First-principles data

monoclinic ZrTiPd2Si4 [Pm] by DFT-PBEsol → lattice constant a 4.842 Å, lattice constant b 3.737 Å, lattice constant c 6.727 Å, density 6.334 g/cm³, mean distance to the nearest neighbour 2.474 Å, β of the conventional cell 90.30 °
B1 lead sulfide, ε_[001] = +2.4%, uniaxial by DFT-PBE → hole mass (harmonic mean over directions) 0.119 m_e; vs lab value: unstrained PbS (Fm-3m): hole mass 0.1 m_e (approximate)
orthorhombic CaMgHfGe2 [Cmmm], -2% (001) biaxial strain by DFT-PBEsol → longest distance from Ca to its first shell of neighbours 3.239 Å, strain normal to the (001) plane 1.464 %
orthorhombic InGaAlP3 [Imm2], at the lattice parameters of InGaAlAs3 by PBE+D3 → calculated band gap 0.62 eV
cubic lead zirconate by rVV10 → shear modulus (Hill average) 78.82 GPa, Young's modulus (Hill average) 202.8 GPa, elastic constant C11 300.0 GPa, elastic constant C12 87.33 GPa, elastic constant C44 64.41 GPa; vs lab value: C11 180.3 GPa (cubic perovskite, single crystal, paraelectric phase, softened close to the antiferroelectric transition temperature, Brillouin light scattering), C44 62.6 GPa (cubic perovskite, single crystal, paraelectric phase, close to the antiferroelectric transition temperature, Brillouin light scattering)
LiMg2 [P-3m1] by PET-OMat-S (machine-learned potential) → elastic constant C44 13.95 GPa
cubic Co4Al3Fe [Im-3m] by DFT (LDA) → volume 10.8 Å³/atom
trigonal Ga4TeSe2S [P3m1], P3m1 ordering, 12% unlike pairs by rev-vdW-DF2 → calculated band gap 0.30 eV
rutile-type ZrO2 [P42/mnm] by DFT-PBEsol → static dielectric constant 35.5; vs lab value: ZrO2 (phase not stated): static permittivity 24 (approximate, gate dielectric)
monoclinic WCr3O8 [Pm] by PET-OMat-S (machine-learned potential) → volume 11.8 Å³/atom
monoclinic Li4VF8 [P2] by PBE+U → formation energy -3.13 eV/atom
Y4MnCuTi2O12 [P-1], -4.5% biaxial strain in the (001) plane by DFT-PBE → volume 11.2 Å³/atom